Simulation summary

[hybrid DFT (HSE06)] La2PdZn4Ga3 (space group #115), neutral Pd on the Zn site (site 3 of 3), 30-atom supercell, referenced to the pure elements (remark: doubtful: it includes the strain energy of another functional's geometry): formation energy = -0.5 eV
[OFR2] ordered TaWSe3.5Te0.5 (space group #6), neutral Se self-interstitial, 24-atom supercell, referenced to the pure elements (remark: doubtful: it includes the strain energy of another functional's geometry): formation energy = 2.1 eV
[DFT-PBEsol] Hg2Zn3Se2Te3 (space group Cm), neutral Te interstitial, 30-atom cell, from the pure elements: formation energy = 2.0 eV
[DFT (r2SCAN)] ordered InP0.125As0.75Sb0.125 (space group #8), neutral Sb on the As site (site 5 of 6), 32-atom supercell, referenced to the pure elements: formation energy = 0.5 eV
[hybrid DFT (HSE06)] ZrWTi3C5 (space group R3m), neutral C vacancy (site 1 of 5), 40-atom cell, from the pure elements (remark: doubtful: it includes the strain energy of another functional's geometry): formation energy = 0.9 eV
[WC] Ca3Pt2Rh2Ge4 (space group #71), neutral Pt vacancy, 33-atom supercell, referenced to the pure elements (remark: doubtful: it includes the strain energy of another functional's geometry): formation energy = 1.8 eV
[MACE-MPA-0+D3(BJ) (machine-learned potential)] BaYAgS2Se (space group Cmcm), neutral Ba interstitial, 36-atom cell, from the pure elements: formation energy = 1.2 eV
[DFT (r2SCAN)] Zr5Pb3As (space group #193), neutral Pb on the Zr site (7-fold site), 36-atom supercell, referenced to the pure elements: formation energy = 3.1 eV
[PBEsol+SOC] LiLuPdGe (space group #216), neutral Pd vacancy, 32-atom supercell, referenced to the pure elements (remark: doubtful: it includes the strain energy of another functional's geometry): formation energy = 2.1 eV
[r2SCAN+SOC] Y2Pd5Si2 (space group #123), neutral Y vacancy (12-fold site), 36-atom supercell, referenced to the pure elements (remark: doubtful): formation energy = 4.4 eV
[r2SCAN+rVV10] Mg2CdZnO4 (space group P4/mmm), neutral O vacancy (next to 1 Cd, 3 Mg and 2 Zn), 32-atom cell, from the pure elements (remark: doubtful: it includes the strain energy of another functional's geometry): formation energy = 5.0 eV
[optB88-vdW] LaPd6Te2 (space group #8), neutral Pd on the Te site (5-fold site), 36-atom supercell, referenced to the pure elements (remark: doubtful: it includes the strain energy of another functional's geometry): formation energy = 1.8 eV
[DFT-PBEsol] Zr6AgIn (space group #200), neutral Ag vacancy, 32-atom supercell, referenced to the pure elements: formation energy = 3.1 eV
[PET-OMat-S (machine-learned potential)] Ti2WAl (space group Fm-3m), neutral W-on-Al antisite, 32-atom cell, from the pure elements: formation energy = 1.3 eV
[DFT-PBEsol] NbW2Mo5 (space group #139), neutral Mo on the Nb site, 32-atom supercell, referenced to the pure elements: formation energy = 0.4 eV
[PET-MAD-S 1.6+D3(BJ) (machine-learned potential)] MgZr3O (space group Pm-3m), neutral Mg vacancy, 35-atom cell, from the pure elements: formation energy = 2.9 eV